First-principles data

Task: estimate the LDA result for a bilayer of GaSe-type Ga2SSe (S-Ga-Ga-Se from the bottom) on SnS2 in AbC CbbC stacking (atomic planes listed from the bottom, A/B/C for anions, layers strained to share one in-plane unit cell) (remark: not checked against measurements).
Answer: energy relative to AbC AccA stacking 63.05 meV per unit cell, interlayer spacing between the facing atomic planes 3.658 Å and electrostatic potential step (vacuum above minus below) 254.9 mV